Computed values

r2SCAN, against HSE06's band edges run on ordered Hf0.75Zr0.25O2 (space group P-1), Cu interstitial (Cu_i) finished: donor level below the CBM = 0.92 eV, deepest defect level measured from the nearest band edge = 2.30 eV, acceptor transition level relative to the valence band maximum = 4.59 eV
r2SCAN+rVV10, against HSE06's band edges run on TeSe (space group P1), Zn interstitial (Zn_i) finished: donor level below the CBM = 0.49 eV, deepest defect level measured from the nearest band edge = 0.49 eV